DFT results

At the PBEsol level, a neutral selenium-site vacancy (next to 2 Cr and 1 V) in vanadium chromium gallium selenide (V2Cr2GaSe8) [No. 44] (26-atom cell, chemical potentials of the pure elements) shows an E_f of 2.8 eV.
According to MACE-MPA-0 (machine-learned potential), a neutral phosphorus-site vacancy (site 5 of 7) in indium gallium aluminum phosphide (In3Ga2Al2P7) [No. 160] (42-atom cell, chemical potentials of the pure elements) (remark: doubtful) has an E_f of 2.4 eV.
At the r2SCAN+rVV10 level, neutral interstitial oxygen in Y-Cu-Al compound YCuAl2 [No. 12] (36-atom cell, chemical potentials of the pure elements) shows an E_f of -3.9 eV.
At the PBEsol level, a neutral hafnium-site vacancy (14-fold site) in hafnium iron selenide (Hf6FeSe2) [No. 157] (27-atom cell, chemical potentials of the pure elements) shows an E_f of 2.4 eV.
At the r²SCAN level, a neutral Ca interstitial in CaYZn10 [Pmmm] (24-atom cell, from the pure elements) shows an E_f of 2.8 eV.
According to PET-OMat-S (machine-learned potential), a neutral nickel-site vacancy in Fe-Pt-Ni compound Fe7Pt3Ni2 [No. 10] (24-atom cell, chemical potentials of the pure elements) has an E_f of 1.8 eV.
According to TPSS, a neutral Ge interstitial in GeSi13 [Cm] (28-atom cell, Ge-rich) (remark: doubtful: it includes the strain energy of another functional's geometry) has an E_f of 3.8 eV.
At the SevenNet-l3i5 (machine-learned potential) level, a neutral zinc-on-gold antisite in Ba-Au-Zn-In compound BaAuZnIn [No. 160] (32-atom cell, chemical potentials of the pure elements) shows an E_f of 0.8 eV.